t-ZrO2 (101) slab in vacuum (P42/nmc, 6 cation layers), hkl with respect to a = 3.6 Å, b = 3.6 Å, c = 5.2 Å, both faces with 2 adsorbed H2O, 2 Gd on Zr sites and 1 O vacancy per 45 Å² supercell, dopants at the film centre by LDA on r²SCAN+rVV10 geometries (remark: not checked against measurements; sensitive to the arrangement of H) -> magnitude of the change on doping in the vacuum-level step 0.33 eV